- MnCr$_3$Te$_4$ (space group P$\bar{4}$2m): LDA lowest zone-centre optic mode frequency (negative when imaginary) 12.39 cm^-1
- IrCu$_4$ (space group Immm): PBEsol lowest zone-centre optic mode frequency (negative when imaginary) 74.33 cm^-1
- Hf$_5$FeZn$_4$ (space group P4/mmm): LDA lowest zone-centre optic mode frequency (negative when imaginary) 37.42 cm^-1
- RuCu$_3$Al$_6$ (space group P3m1): PET-OMat-S (machine-learned potential) lowest zone-centre optic mode frequency (negative when imaginary) 83.86 cm^-1
- FeNi7 (space group P-6m2): PET-OMat-S (machine-learned potential) lowest zone-centre optic mode frequency (negative when imaginary) 136.1 cm^-1
- Sc$_2$ZrTaN$_4$ (space group P2/m): PET-OMat-S (machine-learned potential) lowest zone-centre optic mode frequency (negative when imaginary) 135.1 cm^-1
- Y3AgO (space group P4/mbm): PBEsol lowest zone-centre optic mode frequency (negative when imaginary) 63.75 cm^-1
- Mg2HgZnS4 (space group I-42m): PET-OMat-S+D3(BJ) (machine-learned potential) lowest zone-centre optic mode frequency (negative when imaginary) 48.28 cm^-1
- La2AlSi (space group Amm2): optB88-vdW lowest zone-centre optic mode frequency (negative when imaginary) 70.73 cm^-1
- Fe$_2$PtCo$_3$Ir$_2$ (space group Pmmm): MACE-MPA-0 (machine-learned potential) lowest zone-centre optic mode frequency (negative when imaginary) 81.30 cm^-1
- Ni2AgPt4 (space group Imm2): EAM (force field) lowest zone-centre optic mode frequency (negative when imaginary) 41.81 cm^-1
- InAl5PSb5 (space group P3m1): vdW-DF2 lowest zone-centre optic mode frequency (negative when imaginary) 28.80 cm^-1
- Cs2MgSi (space group Cmcm): PBEsol lowest zone-centre optic mode frequency (negative when imaginary) 36.16 cm^-1
- In$_3$Al$_2$BP$_6$ (space group P3m1): MACE-MPA-0 (machine-learned potential) lowest zone-centre optic mode frequency (negative when imaginary) 37.72 cm^-1
- PrIrSi (space group P4/nmm): PET-OMat-S (machine-learned potential) lowest zone-centre optic mode frequency (negative when imaginary) 106.3 cm^-1
- CuSnCl3 (space group Pm): r2SCAN lowest zone-centre optic mode frequency (negative when imaginary) 18.05 cm^-1